- tetragonal Eu2NiH6 [I4/mmm]: r2SCAN meta-GGA dNN(Ni–H) 1.57 Å, dNN(Eu–H) 2.34 Å